Computed values

trigonal Ca₂GeO₄ in P3̄m1, (112̄0)-oriented surface by r²SCAN (remark: may be polar) -> specific surface energy 1.6 J/m²
ε-NTa in P6̄2m by Eliashberg theory (on r²SCAN's linear response, with PBEsol's spin-orbit correction) -> linear specific heat coefficient γ_el (r2SCAN, incl. any SOC correction) 0.44 mJ/(mol K²), anisotropic Eliashberg T_c (r2SCAN, with any spin-orbit correction) 0.0 K, electron-phonon coupling strength 0.12, isotropic Eliashberg T_c 0.0 K, electron–phonon coupling constant times mean square phonon energy (r2SCAN, including any spin–orbit correction) 231 meV², r2SCAN logarithmically averaged phonon energy ħω_log, with the spin-orbit coupling correction if any 29.6 meV [expt.: superconducting temperature 1.8 K (ε, hexagonal)]
huntite-type Al₃B₄NdO₁₂ by r²SCANh (remark: 4f levels left out) -> theoretical E_g (direct) 6.97 eV, theoretical band gap including spin-orbit coupling 6.87 eV
Li2ErCuBr6 in C2 by GGA-PBEsol -> ΔH_f -1.4 eV/atom
In2AlN3 in Cmc21 by DD-r²SCANH with spin-orbit coupling -> lowest direct band-to-band transition energy minus band gap in DD-r2SCANH 0.00 eV
monoclinic Ti₃SnO₈ (titanium tin oxide) in P2 by HSE06 -> theoretical E_g (direct) 4.17 eV
LiBeN in P21/c by r²SCAN -> ΔH_f -1.0 eV/atom
rhombohedral Ag₆BiF₁₂ (silver bismuth fluoride) in R3̄ by r²SCAN -> volumetric mass density 6.10 g/cm3, formation energy ΔE_cp relative to the most competing phases 39 meV atom⁻¹, cohesive energy 3.08 eV/atom